DFT results

am-InGaZnO4, O atom (neighbours Ga at 1.85 Å (which has 4 O), In at 2.05 Å (5 O), Zn at 2.09 Å (5 O); 2.68 Å from the defect) at an O vacancy (charge +2; the missing O was bonded to 1 In, 1 Ga and 1 Zn; nearest metals Ga at 2.3 Å, In at 2.5 Å, Zn at 2.7 Å, Ga at 2.7 Å and Ga at 3.2 Å)
functional: LAK ΔSCF on r2SCAN geometries
remark: not checked against measurements; a learned potential made the glass; without the cell's charged background, about 0.2 eV higher per unit of positive charge
O 1s core-level binding energy shift relative to the O average in the defect-free film: 0.20 eV